DFT results

Within B3LYP, Cd3 Hg1 Se3 Te1 in P3m1 is found to have a calculated max. energy gap near E<sub>F</sub> of 0.699 eV and a calculated gap between the highest occupied and lowest unoccupied levels of 0.699 eV.
Cs2SrSn2S4 in C2/m was studied in PBEsol, where its effective mass of electrons equals 0.41 m_e.
A neutral P vacancy in Ag3PSe4 in P-43n (32-atom cell) was studied in PBEsol (remark: doubtful: the cell's symmetry or starting geometry may have kept it from a lower structure), where its total magnetic moment per cell equals 0.942 μ_B and its maximum atom-resolved spin moment equals 0.108 μ_B.
Within optB88-vdW, Pt1 Se8 Sn2 Ti1 in P1 is found to have a density of electronic states g(E) within roughly 0.4 eV on either side of the Fermi level of 0.341 states/eV per atom.
Within PBEsol, the (101) facet of Sc3 Y4 in I4/mmm (3.4 Å film) is found to have a surface energy σ of 1.26 J/m2.
Nb2 Ru5 Ti3 in P4/mmm was studied in PET-OMat-S (machine-learned potential), where its G<sub>H</sub> equals 86.39 GPa, its Young's modulus (Voigt–Reuss–Hill average) equals 228.5 GPa, its C11 equals 348.8 GPa, its C12 equals 127.7 GPa, its C13 equals 166.3 GPa and its C33 equals 315.2 GPa.
Within rMS-RPBEl, Sr substituting for Ca in Ba2CaMg3 in P4/mmm (1 in 4) is found to have a density of electronic states g(E) within roughly 0.4 eV on either side of the Fermi level of 0.950 states/eV per atom.
Within r2SCAN, the (11-20) facet of Bi1 Ga1 O6 Te1 in P312 (10.4 Å film) is found to have an E<sub>vac</sub> − E<sub>VBM</sub> of 7.31 eV.
A neutral Al vacancy (14-fold site) in NdFe4Al8 in I4/mmm (26-atom cell, from the pure elements) was studied in rMS-RPBEl (remark: doubtful: it includes the strain energy of another functional's geometry), where its ΔE<sub>f</sub> equals 2.42 eV.
The (010) facet of Sn5 Sr1 Te6 in C2/m (20.2 Å film) was studied in HISS, where its E<sub>vac</sub> − E<sub>VBM</sub> equals 5.11 eV.
Within HSE06, the point defect Ga<sub>Cd</sub> (site 2 of 3) in Cd3 I3 P1 in Pm (1 in 12) is found to have a calculated max. energy gap near E<sub>F</sub> of 1.178 eV, a calculated gap between the highest occupied and lowest unoccupied levels of 0.647 eV, a total magnetic moment per cell of 1 μ_B and a maximum atom-resolved spin moment of 0.248 μ_B.
The point defect Cd<sub>Ag</sub> (site 3 of 3) in Ag6 Al6 Ca1 in C2/m (1 in 12) was studied in r2SCAN, where its density of electronic states g(E) within roughly 0.4 eV on either side of the Fermi level equals 0.270 states/eV per atom.